[RPBE//rev-vdW-DF2] the reaction RhCp(CO)2* + O* → Rh(CO)2* + cyclo[CH(O)CHCHCHCH]* on Rh(211) precovered with 7.9 O per nm², 1.78 nm² cell (remark: the layer rearranges into a higher form than its reference, and a lower one may exist; an adsorbate's ring lies on the surface, and has nearly left its metal): reaction barrier referenced to the separately adsorbed reactants = 1.68 eV
[r2SCAN+rVV10//rev-vdW-DF2] the reaction Ni(EtCp)2* + O* → Ni(EtCp)* + cyclo[C(CH2CH3)(O)CHCHCHCH]* on Ni(111) (remark: the same calculation in rev-vdW-DF2 missed its lab check; the path may rise further; only an estimate, as no saddle converged): reaction barrier referenced to the separately adsorbed reactants = 0.33 eV